Calculated properties

* In6Sn (R-3), (11-20) surface, 14.0 Å thick film: HSE06 (remark: doubtful: it includes the strain energy of another functional's geometry) γ_surf 0.26 J/m^2
* GaOSc3 (Cmcm), (110) surface, 6.4 Å thick film: HISS (remark: doubtful: it includes the strain energy of another functional's geometry) γ_surf 1.42 J/m^2